Calculated properties

formula	symmetry	case	method	calculated band gap [eV]
Mg2OSc6	Fm-3m, no. 225	external pressure of 6 GPa	WC	0.0
AlPd2SrZn	I-4m2, no. 119	-	r2SCAN meta-GGA	0.0